DFT results

DFT-PBEsol run on interfacial diffusion of In at the Rh(111)/α-quartz SiO2(0001) coincidence interface with O termination, matched at 13:4 surface cells, rotated by 13.9°, SiO2 strained by -1.5% and -1.5% (remark: the same calculation in r2SCAN missed its lab check; an idealized interface; metastable, as the host can rebuild around the defect; may depend on the cell's width) finished: In interstitial(cy) migration barrier along [-101] = 1.49 eV, In interstitial(cy) migration barrier along [1-21] = 1.49 eV